Within HSE06, Cr₂CaO₄ (space group Pnma) is found to have a calculated smallest valence-to-conduction band separation at the same k-point of 4.69 eV.
Within HSE06, Mg2Pb (space group Fm-3m) is found to have a calculated smallest valence-to-conduction band separation at the same k-point of 0.64 eV and a calculated fundamental gap including spin–orbit effects of 0.00 eV.
Within HSE06, TiLiKS₃ (space group C2/c) is found to have a calculated smallest valence-to-conduction band separation at the same k-point of 2.04 eV and a calculated fundamental gap including spin–orbit effects of 2.04 eV.
Cs2Hg2UTe4 (space group P2/m) was studied in r²SCAN+rVV10, where its calculated smallest valence-to-conduction band separation at the same k-point equals 0.66 eV.
In2Te5(II) (space group C2/c) was studied in HSE06, where its calculated smallest valence-to-conduction band separation at the same k-point equals 1.58 eV and its calculated fundamental gap including spin–orbit effects equals 1.31 eV.
Fr2NaDyI6 (space group Fm-3m) was studied in HSE06 (remark: 4f levels left out), where its calculated smallest valence-to-conduction band separation at the same k-point equals 4.22 eV, its calculated fundamental gap including spin–orbit effects equals 3.97 eV and its calculated min. direct gap (incl. SOC) equals 3.97 eV.
MnSrBaS₃ (space group Cmcm) was studied in HSE06, where its calculated smallest valence-to-conduction band separation at the same k-point equals 2.77 eV.
Within r²SCAN+rVV10, Re₃Rb₂Se₆ (space group C2/c) is found to have a calculated smallest valence-to-conduction band separation at the same k-point of 1.30 eV and a calculated fundamental gap including spin–orbit effects of 1.26 eV.